[r²SCAN+rVV10] Cu(111) with a single adatom, reaction Cu(CH3COO)* → Cu(CH3COO)(g) at the added Cu atom (originally bonded to 3 Cu), A = 1.37 nm² per surface cell (remark: not checked against measurements): E_des(etch product) = 3.44 eV
[PBE0-D3(BJ)//ωB97X-D3(BJ)] dissociative ionization of gas-phase TiF4(C2H4) by electron impact to give TiF3(C2H4)⁺ + F + 2e⁻ (remark: not checked against measurements): thermochemical threshold E_th(0 K) = 12.94 eV
[PBEsol] O-deficient, Cd-doped monoclinic HfO2 (P21/c), 9.38% of cation sites holding Cd and 4.69% of O sites empty for charge neutrality, stress-free, Hf29Cd3O61 SQS supercell, one configuration (remark: not checked against measurements): shortest edge length of the pseudo-cubic unit cell = 5.121 Å, intermediate pseudocubic lattice parameter = 5.170 Å, length of the longest pseudocubic cell edge = 5.294 Å
[r2SCAN] InGaZnO4 in the amorphous state, Ga atom (bonded to 4 O; 2.98 Å from the defect) at an O vacancy holding one H (charge +1; as H on metal; the missing O was bonded to 1 In and 2 Zn; nearest metals Zn at 2.0 Å, In at 2.1 Å, Zn at 2.3 Å, Ga at 2.8 Å and Ga at 3.0 Å) (remark: not checked against measurements; a learned potential made the glass; without the cell's charged background, about 0.2 eV higher per unit of positive charge; with the core hole its sign may differ): Ga 1s XPS binding energy shift (initial-state approximation) referenced to the mean of all Ga sites in the defect-free film = 0.21 eV, initial-state Ga 1s core-level binding energy shift relative to the same atom in the defect-free structure = 0.07 eV
[PBE0-D3(BJ)] gas-phase reaction Hf(NMe2)(OH)3 → Hf(NMe2)(OH)2 + OH (remark: not checked against measurements): bond dissociation energy at 298 K (as an enthalpy) = 519.8 kJ mol⁻¹, entropy change of the reaction at 298 K and 1 bar = 131 J/(mol K)
[scalar-relativistic CCSD(T)] an isolated pair of neutral Ti and Cd atoms, lowest electronic state found, head-on collision, by centre-of-mass energy (remark: not checked against measurements): classical turning point at 1 eV = 2.390 Å, classical turning point at 3 eV = 2.050 Å, classical turning point at 10 eV = 1.702 Å, classical turning point at 30 eV = 1.397 Å, classical turning point at 100 eV = 1.081 Å, classical turning point at 300 eV = 0.828 Å
[PBEsol+SOC + Landauer transport] Ir/Cl/Ir sandwich with fcc (111) leads and an Cl coverage of 6.9 atoms/nm², stacking from bottom to top, close-packed rows parallel, leads aligned (remark: the same calculation in r2SCAN missed its lab check on sharp joins of pure metals; an idealized interface): resistance–area product (RA) = 0.897 fΩ m², average reflection probability R = 61.9 %, Landauer–Büttiker conductance per unit area = 0.6900 ×10¹⁵ S/m²
[HSE06 on r²SCAN geometries] In-Ga-Zn oxide (amorphous, 3:1:2 metal atomic ratio), Zn atom (bonded to 4 O at 1.93 to 2.11 Å), pristine, quenched model 7 (remark: such values missed their lab check; a learned potential made the glass): ⁶⁷Zn quadrupole coupling constant (C_Q) = -21.0 MHz
[r²SCAN+rVV10] OH-terminated m-ZrO2(-111) (4.5 bridging OH nm⁻²), surface Zr atom (bonded to 6 O, and to O of the adsorbate; 1.6 Å below the adsorbate-free surface's top heavy atom) beside reacted MeSO3H (split into CH3O3S (on Zr) and H (on O)), 0.75 nm⁻² coverage (remark: other products may be lower): minimum Zr–O bond length = 2.03 Å, max. Zr-O bond distance = 2.30 Å, Zr–O bond length to the adsorbate = 2.36 Å
[harmonic transition-state theory on rev-vdW-DF2] *SiCl3CH2CHCH2 → *SiCl2CH2CHCH2 + *Cl on CoSi2(111) (Si-terminated) (remark: this method missed its lab check on barriers): log10 k_fwd (s⁻¹) at 200 °C = 2.4, log10 k_fwd (s⁻¹) at 300 °C = 4.1, log10 k_fwd (s⁻¹) at 400 °C = 5.4, log10 of the reverse rate coefficient in s⁻¹ per surface site at 300 °C, for unit coverages of the reacting species = -4.1, reactive sticking coefficient at 300 °C (log10) = -9.7
[HSE06] Hf,C-codoped wurtzite AlN with 4.17% of the cation sites occupied by Hf and 4.17% of the anion sites by C, stress-free, Al46Hf2C2N46 SQS supercell, one configuration: piezoelectrically stiffened longitudinal sound velocity along the c axis = 10.26 km/s
[r²SCAN+rVV10] polar orthorhombic (Pca21) ZrO2 with Ge on 6.25% of the cation sites, stress-free, single Zr30Ge2O64 special quasirandom structure, lowest-barrier path found without constraints for polarization reversal in 32 formula units (remark: not checked against measurements; the path passes a structure below both polar states): ferroelectric switching barrier = 4.8 meV per formula unit
[PBE0-D3(BJ)//ωB97X-D3(BJ)] the gas-phase dissociative ionization e⁻ + RuCl → Ru + Cl⁺ + 2 e⁻ (remark: not checked against measurements; includes a large, rough spin-orbit shift; an atom's spin-orbit lowering may be too small): thermochemical threshold E_th(0 K) = 16.67 eV
[ωB97M-V//ωB97X-D3(BJ)] the gas-phase dissociative ionization e⁻ + InCl2(NHtBu) → InCl2⁺ + NHtBu + 2 e⁻ (remark: not checked against measurements): thermochemical threshold E_th(0 K) = 10.84 eV
[r²SCAN ΔSCF on r²SCAN+rVV10 geometries] Si(100)-(2×1) slab with one OH at the same end of every dimer in a row and one H at the opposite end, C atom (in C5H2F6O2; bonded to O and 2 C, and to Si of the surface) of reacted hexafluoroacetylacetone (enol) (inserted into a surface Si-Si bond), 0.85 nm⁻² coverage (remark: not checked against measurements; other products may be lower): XPS chemical shift of C 1s referenced to C bound to O and 2 C in gaseous Hhfac, with bond lengths to heavy atoms of 1.31, 1.36 and 1.52 Å = -3.05 eV, initial-state part of the C 1s shift (relative to C bonded to O and 2 C in gaseous Hhfac, 1.31, 1.36 and 1.52 Å from its heavy neighbours) = -1.09 eV, final-state (screening) part of the C 1s shift (relative to C bonded to O and 2 C in gaseous Hhfac, 1.31, 1.36 and 1.52 Å from its heavy neighbours) = -1.96 eV
[ωB97M-V//r²SCAN+rVV10] ZnEt2 adsorbed on GaN(0001), with NH2 on three in four of the top Ga atoms and NH3 on the rest, associative (non-dissociative) adsorption at 0.95 nm⁻² (remark: not checked against measurements; the slab has an unscreened polarization field): E_ad (negative values indicate attraction to the surface) = -0.61 eV